Simulation summary

According to ωB97M-V//r²SCAN+rVV10, the reaction [C4H12NSi]* + Mo(C6H6)2 → [C4H12NSi]Mo(C6H6)* + C6H6 at a full inhibitor layer of bis(dimethylamino)dimethylsilane (bound by SiMe2(NMe2)2 + H* → SiC4H12N* + C2H7N; 2.1 per nm²) on amorphous SiO2 with 4.1 OH per nm² (1.45 nm² cell) (remark: not checked against measurements; from a constrained structure, not a true saddle; one patch of a glass that a learned potential made; the slab has a lower form) has an activation barrier (from the adsorbed state) of 1.78 eV. At the transition-state theory on r²SCAN+rVV10 (no better than guessing on published processes) level, the initial uptake of BCl3 with no inhibitor on bare Si(100), with buckled dimers (p(2×2)) versus amorphous Si3N4 with 4.3 NH2 and 4.3 NH per nm² (P_prec = 10 Pa) (remark: this method missed its lab check on sticking probabilities; first steps on ideal surfaces, not a film's selectivity; one patch of a glass that a learned potential made; the limits are for a further step that takes 1 s or no time; the slab has a lower form; this approach missed its lab check on selectivity; uptake on bare Si may be too high) shows a lower limit of log10 of the uptake rate on bare Si over that on Si3N4 (500 °C) of -1.4, a lower limit of log10 of the uptake rate on bare Si over that on Si3N4 (600 °C) of -3.0, a upper limit of log10 of the uptake rate on bare Si over that on Si3N4 (500 °C) of 0.0 and a upper limit of log10 of the uptake rate on bare Si over that on Si3N4 (600 °C) of 0.0. According to LAK on r²SCAN geometries, 4H-SiC (P63mc) with Ge on 2.08% of the Si sites (1.0×10²¹ cm⁻³) (periodic array of neutral dopants, site beside 4 C (hexagonal), at the undoped r2SCAN lattice, site symmetry 3m, no spin-orbit coupling) (remark: not checked against measurements; another form is close in energy, and other methods may prefer it) has a calculated gap between the doped cell's filled and empty bands (at the sampled k-points) of 3.005 eV. According to r2SCAN, interstitial molybdenum (Mo_i) diffusion in orthorhombic hafnia (space group Pca2_1, no. 29) (path: the lowest for long-range travel along one line, charge +2) (remark: a change of spin could lower the barrier; a rival form or path lies close; not checked against measurements) has a lowest principal value of the saddle's elastic dipole less the ground state's orientation average (positive if it expands the crystal) of -17.2 eV, a middle principal value of the saddle's elastic dipole less the ground state's orientation average (positive if it expands the crystal) of 5.3 eV and a highest principal value of the saddle's elastic dipole less the ground state's orientation average (positive if it expands the crystal) of 10.8 eV. At the r²SCAN+rVV10 level, an unsupported (011) nanosheet comprising 8 cationic layers of m-Hf0.5Zr0.5O2 (P21/c) (Hf and Zr on alternate atomic planes, top and bottom surfaces each with 3 × (2 F in place of one O) per 38 Å² cell) (remark: not checked against measurements) shows a mean bond length in cation layer 7 (counted from the face with the higher vacuum level) of 2.124 Å and a mean bond length in cation layer 8 (counted from the face with the higher vacuum level) of 2.071 Å. According to LC-ωPBE-D3(BJ)/SMD//B3LYP-D4, the Si–H bond-breaking reaction of Si(GeH3)(SiH3)2–H, a cluster model for SiGe, with HF2⁻(aq) (3 additional explicit water molecules, 1 M etchant, direct pathway without adduct formation) (remark: this method missed its lab check) has a Gibbs energy of the reactant complex relative to the separated reactants (25 °C) of 31.9 kJ/mol, a Gibbs energy of the transition state relative to the separated reactants (Si-F forms, Si-H breaks and H transfer, 25 °C) of 82.5 kJ/mol and a Gibbs energy of the product complex relative to the separated reactants (25 °C) of -20.6 kJ/mol. According to B2GP-PLYP-D3(BJ)//ωB97X-D3(BJ), gaseous SiBr3I (name: tribromoiodosilane) has a vertical ionization energy of 9.90 eV and an adiabatic ionization energy of 9.62 eV. At the r²SCAN with HSE06 band edges level, molybdenum at an interstitial site in zinc-blende boron nitride (remark: a lower state may be missing; not converged with the cell's size) shows a zero phonon line (electron capture at charge +1) of 3.36 eV, a relaxation energy (electron capture at charge +1) of 0.47 eV, a mean phonon energy (electron capture at charge +1) of 140 meV, a lower bound on the Huang Rhys factor (electron capture at charge +1) of 3.4, a classical barrier to nonradiative capture (electron capture at charge +1) of 4.43 eV and an emission width at 300 K (electron capture at charge +1) of 0.61 eV.